Calculated properties

Task: estimate the rMS-RPBEl result for Te substituting for Se in Mg3ZnSe4 [P-43m] (1 in 16) (remark: doubtful: it includes the strain energy of another functional's geometry).
Answer: substitution energy 0.74 eV